Simulation summary

[r2SCAN with HSE06 band edges] ordered AlSb0.125As0.875 in F-43m, Si atom occupying a Sb lattice site, ordered alloy, under the most favorable growth conditions for the defect, Δμ_Si = 0 eV and Δμ_Sb = -0.54 eV relative to the elemental phases (remark: not checked against measurements): formation energy with Fermi level at valence band top (charge 0) = 1.15 eV, formation energy with Fermi level at valence band top (charge -1) = 1.32 eV, formation energy with Fermi level in mid gap = 0.50 eV
[harmonic transition-state theory on r2SCAN+rVV10//rev-vdW-DF2] reaction Ru(Me-amd)2(CO)2* + O* → Ru(Me-amd)(CO)2* + CH3NC(CH3)(O)NCH3* on Ru(0001), Me-amd: N,N'-dimethylacetamidinate (remark: the same calculation in rev-vdW-DF2 missed its lab check on barriers; a ligand is bound by another atom than usual; the saddle is only one stage's, and another may be higher; the barrier may be far too high, as the path may not begin at the reactant's lowest pose; DFT didn't follow the whole path): log10 of the backward rate constant in s⁻¹ (300 °C, per site at unit coverages) = -2.3
[TASK on r2SCAN geometries] InSb (F-43m) with Te on 6.25% of the Sb sites (9.0×10²⁰ cm⁻³), periodic array of neutral dopants, at the undoped r2SCAN+rVV10 lattice, no spin-orbit coupling (remark: the same calculation in HSE06 missed its lab check): rise of the absorption edge (undoped host with as many electrons in rigid bands) = 1.219 eV, optical effective mass (undoped host with as many electrons in rigid bands) = 0.215 m_e, unscreened plasma energy (undoped host with as many electrons in rigid bands) = 2.40 eV
[r2SCAN+rVV10] a 4-atom Mo cluster on bare α-MoO3(010), lowest form found, unreacted with the surface (remark: this method missed its lab check; an atom lies within the surface; includes a change of depth between the clusters; a larger cell may hold a lower, longer shape; the program warned about an electronic state): energy to split into adsorbed clusters of 2 and 2 atoms = -0.88 eV
[r2SCAN] a-InGaO (In:Ga = 2:1), Ga atom (bonded to 5 O; to 4 O without the defect; 3.05 Å from the defect) at an O vacancy (charge 0; the missing O was bonded to 2 In and 1 Ga; nearest metals Ga at 1.7 Å, In at 1.9 Å, In at 2.4 Å, In at 3.0 Å and Ga at 3.1 Å) (remark: not checked against measurements; a learned potential made the glass; with the core hole its sign may differ): initial-state Ga 1s binding-energy shift (relative to its element's mean in the defect-free film) = 0.24 eV, initial-state Ga 1s binding-energy shift (relative to the same atom without the defect) = -0.16 eV
[DD-PBE0 on HSE06 geometries] cubic diamond (carbon), complex of a C vacancy and S on a lattice site, charge -1, spin 1/2, about D3d symmetry, nucleus: S with 6 C at 1.97 Å, part of the defect and with the most spin: quadrupole coupling eQVzz/h of ³³S = -13.4 MHz, net spin on the atom (in its Voronoi cell) = 0.166 electrons
[r2SCAN] amorphous 3:1:1 indium-gallium-zinc oxide, Ga atom (bonded to 4 O; 2.99 Å from the defect) at an O vacancy holding one H (charge +1; as H on metal; the missing O was bonded to 2 In, 1 Ga and 1 Zn; nearest metals Ga at 1.7 Å, In at 2.2 Å, In at 2.3 Å, Zn at 2.7 Å and Ga at 3.2 Å) (remark: such values missed their lab check; a learned potential made the glass; includes a lasting rearrangement of the glass; the sign means little, as η is near 1): quadrupole coupling C_Q of ⁷¹Ga = 14.6 MHz, field-gradient asymmetry η = 0.99
[r2SCAN+rVV10] (111) facet of BaF2, top Ba atom (originally bonded to 7 F) carrying 1 H (the surface has 1 F fewer), surface area of 1.48 nm² per cell: Bader charge of the Ba atom = 1.68 e, outward displacement of the Ba atom = 0.00 Å, length of the Ba atom's shortest bond to the surface = 2.63 Å, number of the Ba atom's remaining bonds to the surface = 6